First-principles data

hybrid DFT (HSE06) gives Mg6HgSe3Te4 in R3m a ΔEf of -1.05 eV per atom.
PET-OMAD-S (machine-learned potential) predicts that Hf2Nb2VN5 in P3m1 has a ΔEf of -1.40 eV per atom.
DFT (r2SCAN) gives AgSbSn in I4mm a ΔEf of 0.22 eV per atom.
DFT (PBEsol) gives NaLi2Tl2Br5 in Cm a ΔEf of -1.33 eV per atom.
DFT (PBEsol) gives In5P3As2 in Imm2 a ΔEf of -0.20 eV per atom.
MS0 gives Nb2SiC in P63/mmc (remark: doubtful: it includes the strain energy of another functional's geometry) a ΔEf of -0.48 eV per atom.
r2SCAN+D3(BJ)-ATM predicts that ScGaO3 in R32 has a ΔEf of -2.94 eV per atom.
DFT (r2SCAN) gives LaTi2PdIr in I4mm a ΔEf of -0.69 eV per atom.
DFT (PBEsol) predicts that YSF in P63mc has a ΔEf of -2.96 eV per atom.
DFT (PBEsol) gives LaPbO2Cl in I4mm a ΔEf of -2.39 eV per atom.
rev-vdW-DF2 predicts that AuAlS2 in Pccm has a ΔEf of -0.78 eV per atom.
hybrid DFT (HSE06) predicts that V5Al in Cmmm has a ΔEf of -0.17 eV per atom.
PET-OMAD-S (machine-learned potential) gives Ca2AuAl7 in P4mm a ΔEf of -0.34 eV per atom.
optB88-vdW gives LaHI2 in P63/mmc a ΔEf of -1.72 eV per atom.
DFT (PBEsol) predicts that Pb3HgSeTe3 in Amm2 has a ΔEf of -0.30 eV per atom.
PET-OMAD-S (machine-learned potential) gives Sc3InYN5 in Imm2 a ΔEf of -1.56 eV per atom.